Mn2HfMg (Cm)
functional: r2SCAN
remark: the magnetic order is undecided
magnetization M: 0.01 Bohr magnetons per atom

Cu3Ca2O5 (Cmmm)
functional: r2SCAN+U
modulus of rigidity (G): 51 GPa
elastic modulus: 135 GPa

PdNiF4 (P21/c)
functional: r2SCAN+U
magnetization M: 0.00 Bohr magnetons per atom

Ni9Hf2Ge (P4/mmm)
functional: r2SCAN, harmonic
lowest Γ-point optical phonon frequency (r2SCAN, negative if imaginary): 88 cm^-1
r2SCAN maximum zone-center phonon frequency without the nonanalytic correction: 273 cm^-1
min. cell-doubling phonon freq. (r2SCAN, imaginary as negative): 49 cm^-1
r2SCAN imaginary soft-mode frequency (most negative value, 0 if none): 0 cm^-1
highest phonon frequency calculated with r2SCAN: 276 cm^-1
mean vibrational frequency from the r²SCAN functional: 182 cm^-1

Ga2PtPd3Sc2 (P3m1)
functional: r2SCAN
modulus of rigidity (G): 36.8 GPa
elastic modulus: 101 GPa

beta-cobalt pyroarsenate (C2/m)
functional: r2SCAN+U
heat of formation: -1.42 eV per atom

GaZn2AgS4(110) slab (Pmn21)
functional: r2SCAN+rVV10
specific surface energy: 0.51 J/m^2

AlGa2InO6 (R3)
functional: r2SCAN
average volume per atom: 10.0 Å³/atom

GeNbO4 (I41md), (101) surface
functional: r2SCAN
remark: may be polar
specific surface energy: 0.41 J/m^2

Ni3Co3Mo (P63/mmc)
functional: r2SCAN
magnetization M: 0.96 Bohr magnetons per atom

ScGe (scandium monogermanide) (Cmcm), compare: elements
functional: RPBE
volume V from the Hammer–Hansen–Nørskov functional (RPBE): 19.85 Å³/atom
formation energy computed using the RPBE functional: -0.785 eV per atom

GaPd4Ni3 (Im-3m)
functional: PBEsol
modulus of rigidity (G): 40 GPa
elastic modulus: 112 GPa